First-principles data

## monoclinic Fe3 Mn2 in C2/m
DFT-LDA results
near-Fermi-level density of states (DOS, window half-width ≈ 0.2 eV): 1.637 states/eV per atom

## Ta6C5Si, (100) film, about 10 Å thick ({110} on the underlying cubic axes)
r2SCAN meta-GGA results
near-Fermi-level density of states (DOS, window half-width ≈ 0.2 eV): 0.332 states/eV per atom

## rhombohedral Mg1 O6 Zn5 in R3, zinc-site lithium (site 1 of 3), 1-in-20 replacement
PBE+D3(BJ) results
remark: doubtful: it includes the strain energy of another functional's geometry
substitutional energy: 0.7 eV

## MgZnTi2O6 in R3
DFT (PBEsol) results
remark: doubtful: it includes the strain energy of another functional's geometry
enthalpy of mixing ΔH_mix from the R3̄ end members ZnTiO₃ and MgTiO₃: -2.524 meV/atom

## HfWO5 in Pm
r2SCAN meta-GGA results
remark: doubtful: the average over energy may be far from the value at the Fermi level itself, and can even change the other way
near-Fermi-level density of states (DOS, window half-width ≈ 0.4 eV): 0.005 states/eV per atom

## rhombohedral ordered Al₁.₅In₀.₅O₃ in R3
SevenNet-l3i5 (machine-learned potential) results
cell volume per atom: 10 A^3/atom

## hexagonal Li1 Zn3 in P6₃/mmc, (0001) slab, 4.4 Å thick layer
DFT (PBEsol) results
WF: 3.9 eV

## trigonal ordered AlAs₀.₅Sb₀.₅ in P3m1
DFT (PBE) results
remark: doubtful: it includes the strain energy of another functional's geometry
ΔEf: -0.3 eV/atom

## rock-salt lead(II) telluride, (0 0 1) slab, 9.7 Å thick layer
DFT (PBE) results
remark: doubtful: it includes the strain energy of another functional's geometry
surface energy: 0.2 J/m^2

## trigonal ordered PbBr₀.₅I₁.₅ in P3m1, neutral bromine vacancy, 24-atom simulation cell
PBE+D3(BJ) results
calculated largest eigenvalue gap in the neighborhood of the Fermi level: 1.558 eV
calculated E_LUMO − E_HOMO: 0.232 eV

## α-cristobalite-like carbon dioxide, (1 0 0) slab, 4.0 Å thick layer
DFT-LDA results
CBM depth below vacuum: 3.7 eV

## trigonal ordered In₀.₂₅Ga₀.₇₅Se in P3m1, selenium-site chlorine (site 3 of 4), 1-in-16 replacement
PBE+D3(BJ) results
unit-cell parameter a: 3.852 Å
c-axis lattice parameter: 16.03 Å
doped-site bond distance d_avg, averaged over the 3 nearest neighbours: 2.614 Å
change in average atomic volume: 0.402 %